Calculated properties

a calculation of effective masses (r2SCAN on HSE06's structure, without spin-orbit coupling) gives InTe in P63/mmc an effective hole mass mh* along the direction of smallest mass of 0.158 m₀, a hole effective mass in the heaviest direction of 1.519 m₀, an energy separation to the next band at the valence band maximum of 0.89 eV and an average effective mass of the heavier carrier of 0.39 m₀. In the lab, InTe (tetragonal, I4/mcm) shows a hole mass of 0.26 m_e. a calculation of effective masses (r2SCAN on HSE06's structure, without spin-orbit coupling) predicts that monoclinic KSi₂N₃ in C2/c, monoclinic has an effective hole mass mh* along the direction of smallest mass of 0.59 m₀, a hole effective mass in the heaviest direction of 9.30 m₀, an energy separation to the next band at the valence band maximum of 0.15 eV, a minimum CB to CB+1 separation ΔE_min around the CBM of 0.05 eV and a minimum splitting between the top two valence bands near the VBM of 0.00 eV. a calculation of effective masses (r2SCAN on HSE06+D3's structure, without spin-orbit coupling) predicts that monoclinic NbTaO₄Br₂ in Cm, monoclinic has an effective hole mass mh* along the direction of smallest mass of 1.47 m₀, a hole effective mass in the heaviest direction of 5.18 m₀, an energy separation to the next band at the valence band maximum of 0.28 eV, a minimum CB to CB+1 separation ΔE_min around the CBM of 0.31 eV and a minimum splitting between the top two valence bands near the VBM of 0.08 eV. a calculation of effective masses (r2SCAN on HSE06's structure, without spin-orbit coupling) predicts that zinc-blende BeS has an effective hole mass mh* along the direction of smallest mass of 0.67 m₀, a hole effective mass in the heaviest direction of 0.67 m₀, an energy separation to the next band at the valence band maximum of 0.00 eV, a smallest r2SCAN-calculated vertical energy difference between the electron band and the next band near the CB edge of 1.76 eV and a minimum splitting between the top two valence bands near the VBM of 0.00 eV. r2SCAN+rVV10 gives tetragonal NiMg₂H₄ in I-42m, tetragonal an effective hole mass mh* along the direction of smallest mass of 0.31 m₀, a hole effective mass in the heaviest direction of 0.72 m₀, a density of states effective mass of holes mdh of 0.53 m₀, an energy separation to the next band at the valence band maximum of 1.85 eV, a minimum splitting between the top two valence bands near the VBM of 1.75 eV and an energy separation between the VBM and the opposite-spin valence band edge of 0.00 eV. a calculation of effective masses (r2SCAN on HSE06's structure, without spin-orbit coupling) predicts that alpha-TeO2 in P41212 has an effective hole mass mh* along the direction of smallest mass of 2.10 m₀, a hole effective mass in the heaviest direction of 3.40 m₀, an energy separation to the next band at the valence band maximum of 0.69 eV, a minimum CB to CB+1 separation ΔE_min around the CBM of 0.67 eV and a minimum splitting between the top two valence bands near the VBM of 0.23 eV. a calculation of effective masses (r2SCAN on HSE06's structure, without spin-orbit coupling) gives monoclinic NbBiO₄ in P2/c, monoclinic an effective hole mass mh* along the direction of smallest mass of 0.458 m₀, a hole effective mass in the heaviest direction of 2.295 m₀ and an energy separation to the next band at the valence band maximum of 0.93 eV. a calculation of effective masses (r2SCAN on HSE06+D3's structure, without spin-orbit coupling) gives orthorhombic SbSI in Pnma, orthorhombic an effective hole mass mh* along the direction of smallest mass of 0.52 m₀, a hole effective mass in the heaviest direction of 1.30 m₀, an energy separation to the next band at the valence band maximum of 0.30 eV, a minimum CB to CB+1 separation ΔE_min around the CBM of 0.00 eV, a minimum splitting between the top two valence bands near the VBM of 0.00 eV and a mean m* of the heavier charge carrier (r²SCAN) of 0.79 m₀. a calculation of effective masses (r2SCAN on HSE06's structure, without spin-orbit coupling) gives Hg2As3Br in C2/c an effective hole mass mh* along the direction of smallest mass of 0.67 m₀, a hole effective mass in the heaviest direction of 0.99 m₀, an energy separation to the next band at the valence band maximum of 0.16 eV, a minimum CB to CB+1 separation ΔE_min around the CBM of 0.74 eV and a mean m* of the heavier charge carrier (r²SCAN) of 0.81 m₀. r2SCAN+D4 gives WMoSe2S2 in P-6m2 an effective hole mass mh* along the direction of smallest mass of 0.72 m₀, a hole effective mass in the heaviest direction of 1.06 m₀, an energy separation to the next band at the valence band maximum of 1.06 eV and an average in-plane electron effective mass of 0.29 m₀. a calculation of effective masses (r2SCAN on HSE06's structure, without spin-orbit coupling) predicts that NaLi2BN2 in I4/mmm has an effective hole mass mh* along the direction of smallest mass of 0.70 m₀, a hole effective mass in the heaviest direction of 1.84 m₀, an energy separation to the next band at the valence band maximum of 0.00 eV, a smallest r2SCAN-calculated vertical energy difference between the electron band and the next band near the CB edge of 2.58 eV and a minimum splitting between the top two valence bands near the VBM of 0.00 eV. a calculation of effective masses (r2SCAN on HSE06's structure, without spin-orbit coupling) predicts that defect chalcopyrite Al₂CdS₄ in I-4, tetragonal has an effective hole mass mh* along the direction of smallest mass of 2.83 m₀, a hole effective mass in the heaviest direction of 3.03 m₀, an energy separation to the next band at the valence band maximum of 0.34 eV, a smallest r2SCAN-calculated vertical energy difference between the electron band and the next band near the CB edge of 0.56 eV, a minimum splitting between the top two valence bands near the VBM of 0.05 eV and a magnitude of the exchange splitting of the conduction band edge of 0.00 eV. DFT (r2SCAN) predicts that orthorhombic Be₂ZnI₄Br₂ in Ibam, orthorhombic has an effective hole mass mh* along the direction of smallest mass of 1.01 m₀, a hole effective mass in the heaviest direction of 33.67 m₀, a density of states effective mass of holes mdh of 9.33 m₀, an energy separation to the next band at the valence band maximum of 0.17 eV, a minimum splitting between the top two valence bands near the VBM of 0.00 eV and an energy separation between the VBM and the opposite-spin valence band edge of 0.00 eV. a calculation of effective masses (r2SCAN on HSE06's structure, without spin-orbit coupling) predicts that ilmenite-type ZnSiO₃ has an effective hole mass mh* along the direction of smallest mass of 2.07 m₀, a hole effective mass in the heaviest direction of 4.92 m₀, an energy separation to the next band at the valence band maximum of 0.16 eV, a minimum CB to CB+1 separation ΔE_min around the CBM of 3.17 eV and a minimum splitting between the top two valence bands near the VBM of 0.00 eV. a calculation of effective masses (r2SCAN on HSE06's structure, without spin-orbit coupling) predicts that trigonal Zn₂MgO₃ in P-3m1, trigonal has an effective hole mass mh* along the direction of smallest mass of 1.64 m₀, a hole effective mass in the heaviest direction of 4.05 m₀, an energy separation to the next band at the valence band maximum of 0.00 eV, a minimum CB to CB+1 separation ΔE_min around the CBM of 3.48 eV and a minimum splitting between the top two valence bands near the VBM of 0.00 eV. a calculation of effective masses (r2SCAN on HSE06+D3's structure, without spin-orbit coupling) gives tetragonal WCu₂Se₄ in I-42m, tetragonal an effective hole mass mh* along the direction of smallest mass of 0.84 m₀, a hole effective mass in the heaviest direction of 1.13 m₀, an energy separation to the next band at the valence band maximum of 0.10 eV, a minimum CB to CB+1 separation ΔE_min around the CBM of 0.00 eV and a minimum splitting between the top two valence bands near the VBM of 0.01 eV.